Computed values

| formula | symmetry | system | theory | remark | result |
|---|---|---|---|---|---|
| hexagonal AlTa4S8 | P6_3/mmc, No. 194 | (0001)-oriented surface | the study of adsorption in HSE06 (starting from r2SCAN's structures) | - | HSE06 adsorption energy of H -0.97 eV |
| orthorhombic strontium zinc oxide (SrZnO2) | Pnma, No. 62 | (101)-oriented surface | the study of adsorption in HSE06 (starting from r2SCAN's structures) | - | HSE06 adsorption energy of H 0.36 eV |
| orthorhombic tantalum digermanide (TaGe2) | Fddd, No. 70 | (311)-oriented surface | the study of adsorption in HSE06 (starting from r2SCAN's structures) | - | HSE06 adsorption energy of H -0.20 eV; HSE06 adsorption energy of Cl -1.60 eV; HSE06 adsorption energy difference ΔE_H* − ΔE_Cl* 1.40 eV |
| cubic antiperovskite Ca3AuN | - | (100)-oriented surface | the study of adsorption in HSE06 (starting from r2SCAN's structures) | - | HSE06 adsorption energy of H -1.10 eV; HSE06 adsorption energy of N -0.63 eV; HSE06 adsorption energy difference ΔE_H* − ΔE_N* -0.47 eV |
| Li2BaSrGa2N4 | P21 | (101) surface, slab: large | the study of adsorption in HSE06 (starting from r2SCAN's structures) | at this coverage | HSE06 adsorption energy of H -0.90 eV |
| CaAuTlIn | Pmma | (001) surface | the study of adsorption in HSE06 (starting from r2SCAN's structures) | - | HSE06 adsorption energy of H 0.33 eV; adsorption energy E_ads of CO calculated with the HSE06 hybrid functional -0.34 eV; ΔE_ads(H) − ΔE_ads(CO) (HSE06) 0.67 eV |
| cubic thorium monophosphide (ThP) | Fm-3m, No. 225 | (100)-oriented surface | the study of adsorption in HSE06 (starting from r2SCAN's structures) | - | HSE06 adsorption energy of H 0.33 eV; adsorption energy E_ads of CO calculated with the HSE06 hybrid functional -0.36 eV; ΔE_ads(H) − ΔE_ads(CO) (HSE06) 0.68 eV |
| cubic ScHf6N8 | Fm-3m, No. 225 | (100)-oriented surface | the study of adsorption in HSE06 (starting from r2SCAN's structures) | - | HSE06 adsorption energy of H -0.62 eV |
| LiZr2Ge2PS | P4/nmm | (001) surface | the study of adsorption in HSE06 (starting from r2SCAN's structures) | - | HSE06 adsorption energy of H 1.14 eV; adsorption energy E_ads of CO calculated with the HSE06 hybrid functional -0.38 eV; ΔE_ads(H) − ΔE_ads(CO) (HSE06) 1.52 eV |
| triclinic AgNbO4 | P-1, No. 2 | (11-1)-oriented surface | the study of adsorption in HSE06 (starting from r2SCAN's structures) | - | HSE06 adsorption energy of H -2.33 eV |
| rocksalt yttrium phosphide | Fm-3m, No. 225 | (100)-oriented surface | the study of adsorption in HSE06 (starting from r2SCAN's structures) | - | HSE06 adsorption energy of H 0.70 eV; adsorption energy E_ads of CO calculated with the HSE06 hybrid functional -0.41 eV; ΔE_ads(H) − ΔE_ads(CO) (HSE06) 1.11 eV |
| tetragonal Sc5Ni8B6C7 | I4/mmm, No. 139 | (001)-oriented surface | the study of adsorption in HSE06 (starting from r2SCAN's structures) | - | HSE06 adsorption energy of H -0.19 eV; adsorption energy E_ads of CO calculated with the HSE06 hybrid functional -0.62 eV; ΔE_ads(H) − ΔE_ads(CO) (HSE06) 0.43 eV |
| rhombohedral Hf4C3N | R-3m, No. 166 | (01-18)-oriented surface | the study of adsorption in HSE06 (starting from r2SCAN's structures) | - | HSE06 adsorption energy of H -0.35 eV |
| WAlSi | Fdd2 | (010) surface | the study of adsorption in HSE06 (starting from r2SCAN's structures) | - | HSE06 adsorption energy of H -0.58 eV; HSE06 adsorption energy of N -1.30 eV; HSE06 adsorption energy difference ΔE_H* − ΔE_N* 0.72 eV |
| D022 titanium trialuminide | - | (112)-oriented surface | the study of adsorption in HSE06 (starting from r2SCAN's structures) | - | HSE06 adsorption energy of H -0.65 eV; HSE06 adsorption energy of N -1.49 eV; HSE06 adsorption energy difference ΔE_H* − ΔE_N* 0.84 eV |
| cubic Rb3VSe4 | I-43m, No. 217 | (110)-oriented surface, slab: large | the study of adsorption in HSE06 (starting from r2SCAN's structures) | - | HSE06 adsorption energy of H 0.20 eV |
| tetragonal ZnGa2GeP4 | I-42m, No. 121 | (102)-oriented surface, slab: large | the study of adsorption in HSE06 (starting from r2SCAN's structures) | - | HSE06 adsorption energy of H -0.39 eV |
| Hf2Ge2PS | P4/nmm | (001) surface | the study of adsorption in HSE06 (starting from r2SCAN's structures) | - | HSE06 adsorption energy of H 0.91 eV; adsorption energy E_ads of CO calculated with the HSE06 hybrid functional -0.44 eV; ΔE_ads(H) − ΔE_ads(CO) (HSE06) 1.35 eV |
| monoclinic Ga18Se17 | C2/m, No. 12 | (001)-oriented surface, slab: large | the study of adsorption in HSE06 (starting from r2SCAN+rVV10's structures) | at this coverage | HSE06 adsorption energy of H 0.33 eV |
| tetragonal Y2Pd2O5 | P4_2/m, No. 84 | (110)-oriented surface, slab: large | the study of adsorption in HSE06 (starting from r2SCAN's structures) | - | HSE06 adsorption energy of H -0.64 eV |
| Ti8NiIn3B12 | P-3 | (0001) surface | the study of adsorption in HSE06 (starting from r2SCAN's structures) | - | HSE06 adsorption energy of H -0.71 eV; adsorption energy E_ads of CO calculated with the HSE06 hybrid functional -1.39 eV; ΔE_ads(H) − ΔE_ads(CO) (HSE06) 0.68 eV |
| hexagonal niobium nitride (NbN) | P-62m, No. 189 | (10-11)-oriented surface | the study of adsorption in HSE06 (starting from r2SCAN's structures) | - | HSE06 adsorption energy of H -0.93 eV |
| orthorhombic Zr4N | Cmce, No. 64 | (010)-oriented surface | the study of adsorption in HSE06 (starting from r2SCAN's structures) | - | HSE06 adsorption energy of H -1.14 eV; HSE06 adsorption energy of N -2.31 eV; HSE06 adsorption energy difference ΔE_H* − ΔE_N* 1.18 eV |
| orthorhombic CsRb2VSe3S | Pnma, No. 62 | (010)-oriented surface, slab: large | the study of adsorption in HSE06 (starting from r2SCAN+rVV10's structures) | - | HSE06 adsorption energy of H 0.20 eV |